orthorhombic platinum monosilicide (101) surface (space group Pnma, No. 62) by DFT (r2SCAN) -> E$_{surf}$ 1.4 J m⁻²
In16Se7S16F (space group Pm), (20-1) surface by DFT (r2SCAN) (remark: may be polar) -> E$_{surf}$ 0.4 J m⁻²
Pb4Rh6O19 (space group I23), (111) surface by DFT (r2SCAN) -> E$_{surf}$ 1.0 J m⁻²
Zr2SnC MAX phase (space group P63/mmc), (20-21) surface by DFT (r2SCAN) -> E$_{surf}$ 1.7 J m⁻²
CsTe$_3$Y$_2$ (0001) surface (space group P$\bar{3}$m1, No. 164) by r²SCAN+rVV10 -> E$_{surf}$ 0.4 J m⁻²
tetragonal As$_2$BaNi$_2$ (001) surface, without spin polarization by DFT (r2SCAN) -> E$_{surf}$ 0.7 J m⁻²
BBe$_4$C$_3$NSi$_3$ (11$\bar{2}$0) surface (space group R3m, No. 160) by DFT (r2SCAN) -> E$_{surf}$ 2.4 J m⁻²
BaBi$_{12}$Ir$_4$ (310) surface (space group Im$\bar{3}$, No. 204) by DFT (r2SCAN) -> E$_{surf}$ 0.7 J m⁻²